DFT results

AgHS (Aem2), -1.5% biaxial strain in the (100) plane
functional: DFT-LDA
remark: doubtful: it relaxed to a cell whose proportions differ from the given one's by over 8%; without LO-TO splitting
highest Γ-point phonon frequency: 2106 cm^-1

Cu2HgSnSTe3 (Cm)
functional: HSE06 hybrid DFT
formation energy from the elements: -0.29 eV atom⁻¹

Cl2FLa (R3m)
functional: HSE06+D3(BJ)
atomic volume: 23.0 A^3/atom

AuCd4 (I4/mmm)
functional: optB88-vdW
electronic density of states near the Fermi level (within about 0.2 eV): 0.316 states/eV per atom